Computed values

With r2SCAN meta-GGA, we obtain for a (110)-oriented surface of tetragonal Nb5Se4 in #87 (13.9 Å thin film) a mean distance to the nearest neighbour of 2.659 Å, a distance between the film's outermost nuclei of 11.84 Å and a shortest distance between two atoms of 2.604 Å. With HISS, we obtain for a neutral Bi vacancy (site 1 of 2) in MnBi2GeS6 in R3 (30-atom cell) (remark: not the ground state; doubtful: the moment doesn't fit the electron count, so bands are partly filled on this k-mesh) a calculated gap between filled and empty levels of 0.000 eV, a net spin moment of the cell of 11.5 μB and a largest spin moment on one atom of 4.489 μB. With r2SCAN meta-GGA, we obtain for a (100)-oriented surface of tetragonal SbY2 in #139 (4.4 Å thin film) a mean distance to the nearest neighbour of 3.138 Å, a distance between the film's outermost nuclei of 3.131 Å and a shortest distance between two atoms of 3.093 Å. Calculations on a (001)-oriented surface of tetragonal Nb2Sn in #139 (18.1 Å thin film) with r2SCAN meta-GGA yield a surface energy of 3.26 J/m². With DFT (PBEsol), we obtain for a (0001) slab of In3Ir2 (thickness ~11 Å, Zn replacing the outermost In atoms) a mean distance to the nearest neighbour of 2.605 Å, a height between the outermost atoms of 8.866 Å and a distance from a replaced site to the nearest atom of the rest of the film of 2.515 Å. Calculations on the (010) surface of BeZnS2 in Cm (9.0 Å film) with r2SCAN+D4 yield a calculated smallest direct gap of 3.550 eV. Calculations on a nanosheet of monoclinic SSc2Te2 in #8 (1 layer thick) with DFT-LDA yield an energy of formation of -1.36 eV per atom. Calculations on tetragonal C4NbTa2Ti in #123 with vdW-DF-cx yield a density of states within about 0.4 eV of the Fermi level of 0.323 states/eV per atom. Calculations on the (101) surface of TiPd3Zn2 in P4/mmm (11.0 Å film) with r2SCAN meta-GGA yield a surface energy of 1.77 J/m². Calculations on aluminum replacing zirconium in monoclinic zirconium trisulphide in #11 (on 1 of 8 sublattice sites) with DFT (PBEsol) yield a net spin moment of the cell of 1 μB and a largest spin moment on one atom of 0.241 μB. Calculations on NbW2SSe5 in Cm with SCAN+rVV10 yield a density of states within about 0.4 eV of the Fermi level of 0.324 states/eV per atom. Calculations on a (010)-oriented surface of monoclinic Au4Cu2Zn3 in #12 (7.6 Å thin film) with PET-MAD-S 1.6 (machine-learned potential) yield a surface energy of 1.22 J/m². Calculations on zinc replacing aluminum in a sheet of aluminum trichloride (on 1 of 8 sublattice sites) with mBEEF yield a work function of 8.38 eV. With revTPSS, we obtain for a (010)-oriented surface of orthorhombic AlGaN2 in #33 (15.7 Å thin film) an electron affinity of 3.21 eV. With HSE12s, we obtain for Zn substituting for Sn in Y5Sn3 in P63/mcm (1 in 12) a density of states within about 0.4 eV of the Fermi level of 0.524 states/eV per atom. Calculations on a (010) slab of thallous fluoride (thickness ~9 Å, K replacing the outermost Tl atoms) with r2SCAN meta-GGA yield an ionization potential of 5.04 eV. Calculations on a neutral lithium-on-iron antisite defect (site 3 of 3) in monoclinic Fe3Li4NbO12 in #3 (40 atoms per supercell, pure elements as reference) with r2SCAN+rVV10 (remark: not the ground state; doubtful: it includes the strain energy of another functional's geometry) yield a defect formation energy of 4.84 eV. Calculations on rhombohedral CHfSZr in #160 with MS1 yield a density of states within about 0.4 eV of the Fermi level of 0.165 states/eV per atom. Calculations on cubic AlGaTi12Zn2 in #202 with AM05 (remark: doubtful: it includes the strain energy of another functional's geometry) yield an energy of formation of -0.23 eV per atom. Calculations on hexagonal Al3CuNi2Y3 in #189 with DFT (PBEsol) yield a lowest optical phonon at the zone centre (negative if imaginary) of 120.7 cm⁻¹. With HSE06 hybrid DFT, we obtain for antimony replacing hafnium in orthorhombic Ag2HfRb2S4 in #21 (on 1 of 4 sublattice sites) a calculated widest gap near the Fermi level of 0.950 eV, a calculated gap between filled and empty levels of 0.950 eV, a net spin moment of the cell of 1 μB and a largest spin moment on one atom of 0.159 μB. Calculations on orthorhombic P4SeTe3Y8 in #44 with DFT (PBEsol) yield an energy of formation of -1.69 eV per atom. Calculations on gallium replacing niobium in fergusonite yttrium orthoniobate (on 1 of 4 sublattice sites) with HLE17 yield a net spin moment of the cell of 2.002 μB and a largest spin moment on one atom of 0.720 μB. With r2SCAN+D3(BJ), we obtain for cobalt replacing indium (next to 1 Ga and 3 S) in rhombohedral GaInSSe in #160 (25% Co substitution) a lattice constant a of 3.772 Å, a lattice constant c of 46.15 Å, a mean distance from the doped site to its 4 nearest neighbours of 2.234 Å and a change in volume per atom of -6.462 %. With HSE06 hybrid DFT, we obtain for monoclinic BrHK2O in #11 a volume of 23.6 Å³ per atom. With PBEsol+DMFT, we obtain for molybdenum replacing zirconium in rhombohedral AlV3Zr2 in #166 (25% Mo substitution) a largest lasting moment of a d shell in the paramagnet of 0.408 μB and a largest instantaneous moment of a d shell of 1.948 μB. With HSE03, we obtain for a (100)-oriented surface of monoclinic Ag2Ba2Se5Th in #12 (6.3 Å thin film) an ionization potential of 4.12 eV. With HISS, we obtain for tetragonal lead(II) squarate in #141 a calculated widest gap near the Fermi level of 5.170 eV and a calculated gap between filled and empty levels of 5.170 eV. Calculations on Ba5AuAg4 in P4/mmm with r2SCAN meta-GGA yield a density of states within about 0.4 eV of the Fermi level of 0.800 states/eV per atom. Calculations on a neutral lanthanum-site vacancy (site 1 of 3) in hexagonal Ir3La7 in #186 (calculated in a cell of 40 atoms) with r2SCAN meta-GGA yield a density of states within about 0.4 eV of the Fermi level of 1.018 states/eV per atom. With vdW-DF-cx, we obtain for a neutral calcium-on-scandium antisite defect in tetragonal AlCaPt2Sc in #119 (45 atoms per supercell, pure elements as reference) (remark: doubtful: it includes the strain energy of another functional's geometry) a defect formation energy of 1.17 eV. With r2SCAN meta-GGA, we obtain for orthorhombic SiTiW in #62 a lattice constant a of 6.709 Å, a lattice constant b of 3.365 Å and a lattice constant c of 8.059 Å.